r2SCAN run on VNi2Ga/c-BN(001) finished: specific interfacial energy = 3.89 J/m²
r2SCAN run on Ni2In/InAlAs2(001) finished: specific interfacial energy = 0.50 J/m²